Computed values

| crystal | symmetry | case | theory | remark | result |
|---|---|---|---|---|---|
| pristine Cu2O (111) facet | - | surface O atom (bonded to 3 Cu, and to Si of the adsorbate; level with the adsorbate-free surface's top heavy atom) beside reacted SiHCl3 (split into Cl2HSi (on Cu and O) and Cl (on Cu)), coverage 0.81 per nm² | HSE06 ΔSCF on r²SCAN+rVV10 geometries | its lab check passed, but had no case like this; another termination may be more stable; the surface is metastable, as it has a lower form; includes a rearrangement of the slab; other products may be lower | core-level O 1s binding energy (from the vacuum level of the adsorbate-free surface, calibrated to one measured line) 537.39 eV; core-level O 1s binding-energy shift (relative to the substrate's own line) 1.72 eV |
| aqueous oxidation of the Si-C bond of Si(OH)F2-CH3 (a cluster model of a low-k organosilicate) by HO2⁻ | - | 3 further explicit waters, etchant at 1 mol/L, multistep oxidation | r²SCAN-D4/SMD//B3LYP-D4 | this method missed its lab check; the change with temperature is unreliable | log10 of the Eyring rate per bond in s⁻¹ (80 °C, 1 mol/L of etchant) 4.5 |
| OH-terminated a-HfO2, 6.7 OH/nm² | - | etch step *Hf + *OH + HF(g) + HF(g) → *Hf-F + HF(g) + H2O(g) (HF turning OH into H2O, with a second HF as the proton's relay), 1.19 nm² cell | r²SCAN+rVV10 | not checked against measurements; no saddle was found; one patch of a glass that a learned potential made; the barrier from the intact adsorbed state is unknown | activation barrier (from the start of the path) 0.00 eV |
| rutile TiO2 | - | substitutional Mg impurity at the Ti site complexed with a substitutional Al impurity at the Ti site (MgTi–AlTi), charge 0, spin 1/2, about C1 symmetry, nucleus: Al with 6 O at 1.77 to 2.04 Å, part of the defect, 2.04 Å from the atom with the most spin | PBEsol on HSE06 geometries | a lower, rearranged state exists | quadrupole coupling eQVzz/h of ²⁷Al 5.46 MHz; net spin on the atom (in its Voronoi cell) -0.003 electrons |
| HCN* → CH* + N* on Si-terminated NbSi2(10-12) with 3.9 Si/nm² preadsorbed | - | 1.53 nm² cell | harmonic transition-state theory on RPBE//rev-vdW-DF2 | the search may have missed a lower arrangement of the layer | log10 of the forward rate constant in s⁻¹ (200 °C) 2.6; log10 of the forward rate constant in s⁻¹ (300 °C) 4.5; log10 of the forward rate constant in s⁻¹ (400 °C) 5.9; log10 of the reaction probability per collision from the gas (300 °C) -7.6 |
| MgZn7Se8 | F-43m | interstitial Mo, an ordered alloy, with the pure elements as reservoirs | rev-vdW-DF2 with HSE06 band edges | a lower state may be missing; not checked against measurements | formation energy with Fermi level in mid gap 4.00 eV; most stable charge with Fermi level in mid gap 2 e |
| ordered Mg0.5Zn0.5O | Pmc2_1 | substitutional Nb impurity at the Mg site (NbMg), an ordered alloy | r²SCAN with HSE06 band edges | an unsure finite-size correction; such peaks were too low in GaN | emission peak if radiative (hole capture at charge +2) 1.38 eV |
| amorphous In-Ga oxide (In:Ga = 1:1) | - | In atom (bonded to 5 O at 2.05 to 2.28 Å), defect-free, quenched sample 8 | r²SCAN with semicore states | such values missed their lab check, which had only other elements; a learned potential made the glass | quadrupole coupling C_Q of ¹¹⁵In 351 MHz |